Crystal & Space group & Case & Theory & Result \\
\hline
SrCaPd2Al4Si2 & C2 & +2.4% biaxial strain in the (100) plane & MN15-L & near-Fermi-level density of states (DOS, window half-width ≈ 0.2 eV) 0.253 states/eV per atom \\
RuNi4Al5 & P4/mmm & +0.75% uniaxial strain along [001] & GGA-PBEsol & near-Fermi-level density of states (DOS, window half-width ≈ 0.2 eV) 0.439 states/eV per atom; E(ε) − E(0) 0.329 meV atom⁻¹; uniaxial stress (tension positive) 1.130 GPa \\
rock-salt InTe & - & -1.2% uniaxial strain along [111] & HSE & near-Fermi-level density of states (DOS, window half-width ≈ 0.2 eV) 0.435 states/eV per atom; average Fermi velocity 10.53 10⁵ m/s \\
RuTi$_{2}$Si$_{2}$ & P4/mbm & -0.8% uniaxial strain along [100] & GGA-PBEsol & near-Fermi-level density of states (DOS, window half-width ≈ 0.2 eV) 0.633 states/eV per atom; E(ε) − E(0) 0.704 meV atom⁻¹; uniaxial stress (tension positive) -1.993 GPa \\
Cu$_{4}$AgIr$_{2}$Ru & R$\bar{3}$m & - & r²SCAN & near-Fermi-level density of states (DOS, window half-width ≈ 0.2 eV) 1.146 states/eV per atom \\
Al$_{5}$InAg & P4/mmm & on the lattice of AgInGa5 & LDA & near-Fermi-level density of states (DOS, window half-width ≈ 0.2 eV) 0.377 states/eV per atom \\
W2RuAl3 & R-3m & - & r²SCAN & near-Fermi-level density of states (DOS, window half-width ≈ 0.2 eV) 0.467 states/eV per atom \\
MgIrRhAl & F-43m & - & WC & near-Fermi-level density of states (DOS, window half-width ≈ 0.2 eV) 0.263 states/eV per atom; average Fermi velocity 9.431 10⁵ m/s \\
Rh$_{2}$NpGe$_{2}$ & I4/mmm & +1% biaxial strain in the (110) plane & HSE & near-Fermi-level density of states (DOS, window half-width ≈ 0.2 eV) 0.332 states/eV per atom; spin polarisation of the electronic states near the Fermi level 6.48 %; largest single-site spin moment (m$_{max}$) 3.816 Bohr magnetons \\
Pb$_{2}$TiLiO$_{6}$ & I4/m & - & MS2 & near-Fermi-level density of states (DOS, window half-width ≈ 0.2 eV) 0.294 states/eV per atom \\
Pb$_{2}$RhHf$_{6}$ & P$\bar{6}$2m & - & mTASK & near-Fermi-level density of states (DOS, window half-width ≈ 0.2 eV) 0.604 states/eV per atom \\
LuLi4 & I4/m & - & GGA-PBEsol & near-Fermi-level density of states (DOS, window half-width ≈ 0.2 eV) 0.631 states/eV per atom; Voigt–Reuss–Hill shear modulus 10.27 GPa; E$_{Hill}$ 26.41 GPa; second-order elastic constant C$_{11}$ 36.01 GPa; second-order elastic constant C$_{12}$ 8.22 GPa; second-order elastic constant C$_{13}$ 15.38 GPa \\
Co$_{2}$RuTa & P4/mmm & +1.2% uniaxial strain along [100] & LDA & near-Fermi-level density of states (DOS, window half-width ≈ 0.2 eV) 0.996 states/eV per atom; average Fermi velocity 3.327 10⁵ m/s; E(ε) − E(0) 1.323 meV atom⁻¹; uniaxial stress (tension positive) 2.883 GPa \\
Cu$_{3}$AsS$_{4}$ & P$\bar{4}$3m & -2% biaxial strain in the (111) plane & BEEF-vdW & near-Fermi-level density of states (DOS, window half-width ≈ 0.2 eV) 0.388 states/eV per atom; E(ε) − E(0) 6.137 meV atom⁻¹; average of the two in-plane principal stresses (tension taken as positive) -2.571 GPa \\
Al$_{3}$GaMn & Imma & spins alternating (110) planes & GGA-PBEsol & near-Fermi-level density of states (DOS, window half-width ≈ 0.2 eV) 0.551 states/eV per atom; largest single-site spin moment (m$_{max}$) 0.000 Bohr magnetons; ΔE vs. FM start 11.24 meV per Mn atom \\
Hg$_{4}$Sr$_{2}$Ba & Immm & -4.5% biaxial strain in the (001) plane, other dimensions held & GGA-PBEsol & near-Fermi-level density of states (DOS, window half-width ≈ 0.2 eV) 0.690 states/eV per atom; E(ε) − E(0) 29.59 meV atom⁻¹; average of the two in-plane principal stresses (tension taken as positive) -3.732 GPa \\
AuGeSb & F$\bar{4}$3m & +3% uniaxial strain along [110], other dimensions held & MS2 & near-Fermi-level density of states (DOS, window half-width ≈ 0.2 eV) 0.268 states/eV per atom; average Fermi velocity 7.570 10⁵ m/s; E(ε) − E(0) 6.613 meV atom⁻¹; uniaxial stress (tension positive) 3.219 GPa \\
Bi$_{2}$Ag$_{2}$CaLi$_{2}$ & R$\bar{3}$m & - & GGA-PBEsol & near-Fermi-level density of states (DOS, window half-width ≈ 0.2 eV) 0.177 states/eV per atom \\
HfFePd6 & P4/mmm & -2.4% biaxial strain in the (001) plane, other dimensions held & HSE & near-Fermi-level density of states (DOS, window half-width ≈ 0.2 eV) 0.203 states/eV per atom; spin polarisation of the electronic states near the Fermi level -3.13 %; largest single-site spin moment (m$_{max}$) 3.873 Bohr magnetons \\
InCuBa & C2/m & - & WC & near-Fermi-level density of states (DOS, window half-width ≈ 0.2 eV) 0.646 states/eV per atom \\
MgCdCu2O4 & Cmmm & - & EV93 & near-Fermi-level density of states (DOS, window half-width ≈ 0.2 eV) 0.406 states/eV per atom \\
SrZn3Ga & I4mm & - & v2-sregTM & near-Fermi-level density of states (DOS, window half-width ≈ 0.2 eV) 0.448 states/eV per atom \\
YGe$_{3}$ & Cmcm & at 2 GPa & optB88-vdW & near-Fermi-level density of states (DOS, window half-width ≈ 0.2 eV) 0.313 states/eV per atom \\
kotulskite (PdTe) & - & - & AM05 & near-Fermi-level density of states (DOS, window half-width ≈ 0.2 eV) 0.514 states/eV per atom; average Fermi velocity 5.839 10⁵ m/s \\